Simulation summary

tetragonal potassium superoxide (space group I4/mmm, no. 139) by revPBE+D3 → local spin moment on O 0.32 μB
tetragonal cesium superoxide by DFT (PBEsol) → local spin moment on O 0.32 μB